Simulation summary

DFT-PBEsol gives Cu$_2$TaZr [P4mm, #99] ((001) biaxial strain, ε$_∥$ = +3%, ε$_⊥$ = 0) a DOS near E$_F$ (about ±0.4 eV) of 0.954 states/eV per atom, an elastic strain energy of 26.24 meV/atom and an average in-plane stress (tensile positive) of 8.456 GPa.
PBE0@PBE gives SnZnO$_2$ [P4mm, #99] a calculated lowest direct band-gap energy E$_{dir}$ of 3.232 eV.
DFT-HSE06 predicts that cubic TiPbO$_3$ [Pm$\bar{3}$m, #221] has a calculated E$_{gap}$ of 2.76 eV.
DFT-PBEsol predicts that Ga$_2$AlLi$_2$As [P3m1, #156] has an average volume per atom of 17.9 Å3/atom.